First-principles data

Task: estimate the SCAN+rVV10 result for MgLaPt₂Al₂ (No. 164).
Answer: DOS within ~0.2 eV of E_F 0.502 states/eV per atom

Q: What does MS1 give for Mn₃Cr₃Ge₂ (No. 155)?
A: The DOS within ~0.2 eV of E_F is 1.004 states/eV per atom.

Q: What does AM05 give for Co₅NiCu (No. 107)?
A: The DOS within ~0.2 eV of E_F is 1.054 states/eV per atom, the spin polarization around the Fermi energy is -70.25 % and the max. atomic spin moment m_s is 1.634 Bohr magnetons.

Task: estimate the HSE06+D3(BJ) result for Zr₃Se₂Te₄ (No. 164).
Answer: DOS within ~0.2 eV of E_F 0.210 states/eV per atom, shear modulus (VRH average) 30.44 GPa, VRH-averaged elastic modulus E 72.19 GPa, C11 94.55 GPa, C12 16.23 GPa and C13 15.57 GPa

Task: estimate the SCAN result for Nb₈Ru (No. 139).
Answer: DOS within ~0.2 eV of E_F 0.955 states/eV per atom

Q: What does GGA-PBEsol give for Ca2Ag3Ga (R-3m)?
A: The DOS within ~0.2 eV of E_F is 0.546 states/eV per atom, the shear modulus (VRH average) is 27.51 GPa, the VRH-averaged elastic modulus E is 72.30 GPa, the C11 is 112.3 GPa, the C12 is 48.12 GPa and the C13 is 39.78 GPa.

Task: estimate the PBEsol+SOC result for TaPd₂Cu (No. 123) (same cell size and shape as TaAu₂Cu).
Answer: DOS within ~0.2 eV of E_F 0.624 states/eV per atom and average band velocity magnitude at E_F 4.313 10⁵ m/s

Task: estimate the HSE result for omega-Ti ([112̄0]–[11̄00] shear strain: +2.4%).
Answer: DOS within ~0.2 eV of E_F 0.473 states/eV per atom, average band velocity magnitude at E_F 2.279 10⁵ m/s, E(ε) − E(0) 2.102 meV atom⁻¹ and shear stress 1.706 GPa

Q: What does TM give for HfTiVTe₆ (No. 156) (+1.6% biaxial strain parallel to (0001))?
A: The DOS within ~0.2 eV of E_F is 0.575 states/eV per atom, the spin polarization around the Fermi energy is 44.01 % and the max. atomic spin moment m_s is 1.538 Bohr magnetons.

Task: estimate the r²SCAN result for ZrTa₃Pt₂Ge₄ (No. 8) (+1% strain along [001], no Poisson relaxation).
Answer: DOS within ~0.2 eV of E_F 0.345 states/eV per atom, E(ε) − E(0) 1.250 meV atom⁻¹ and uniaxial stress (tension positive) 2.418 GPa

Q: What does r²SCAN give for Cs₂NaAgF₆ (No. 225) (remark: doubtful: the average over energy may be far from the value at the Fermi level itself, and can even change the other way)?
A: The DOS within ~0.2 eV of E_F is 0.953 states/eV per atom.

Task: estimate the LDA result for L21 CrCo₂Ge (-4.5% biaxial strain parallel to (110)).
Answer: DOS within ~0.2 eV of E_F 0.949 states/eV per atom, average band velocity magnitude at E_F 1.576 10⁵ m/s, spin polarization around the Fermi energy 34.55 %, max. atomic spin moment m_s 1.795 Bohr magnetons, E_MAE (easy axis > 0) 0.008 meV atom⁻¹ and uniaxial magnetocrystalline anisotropy constant K_u (positive for easy axis) 0.116 MJ/m³